PdNiInSn in F$\bar{4}$3m, no. 216 by hybrid DFT (HSE06) (remark: doubtful: it includes the strain energy of another functional's geometry) => formation energy from the elements -0.4 eV/atom
ordered Al$_{1.5}$Ga$_{0.5}$S$_{1.5}$Se$_{1.5}$ in R3, no. 146 by DFT (r2SCAN) => formation energy from the elements -0.9 eV/atom